Computed values

Task: estimate the r²SCAN+rVV10 result for the reaction O-H* + Si(OEt)4 → O-Si(OEt)3* + EtOH (first ligand exchange) on hydroxylated α-cristobalite SiO2(101) with 4.9 single silanols per nm² (1.63 nm² cell) (remark: this method missed its lab check on barriers).
Answer: barrier height referenced to the adsorbed state 1.29 eV, E_TS − E(separated reactants) -0.02 eV and E_a,rev (from adsorbed products) 1.42 eV

Q: What does RPBE//r²SCAN+rVV10 give for the reaction SnH4(g) → SnH3* + H* (dissociative adsorption) at the two atoms of one dimer (bare Si and bare Si) on H-terminated Si(001)-(2×1) except at the reaction site (2.36 nm² cell) (remark: r2SCAN+rVV10 missed its lab check on barriers; a lower path may exist)?
A: The barrier height referenced to the adsorbed state is 0.02 eV, the E_TS − E(separated reactants) is -0.08 eV and the reverse reaction barrier is 1.99 eV.